Calculated properties

SrMgH4 (Cmc21, #36), conduction-band electrons by r2SCAN with spin–orbit coupling => S at carrier concentration 1e+18 cm⁻³ and T = 300 K -567 μV K⁻¹, S at carrier concentration 1e+19 cm⁻³ and T = 300 K -371 μV K⁻¹, S at carrier concentration 1e+20 cm⁻³ and T = 300 K -192 μV K⁻¹, S at carrier concentration 1e+21 cm⁻³ and T = 300 K -66 μV K⁻¹
NbSe2Br2 (P-1, #2), free holes by HSE06 with spin–orbit coupling => S at carrier concentration 1e+18 cm⁻³ and T = 300 K 630 μV K⁻¹, S at carrier concentration 1e+19 cm⁻³ and T = 300 K 432 μV K⁻¹, S at carrier concentration 1e+20 cm⁻³ and T = 300 K 237 μV K⁻¹, S at carrier concentration 1e+21 cm⁻³ and T = 300 K 74 μV K⁻¹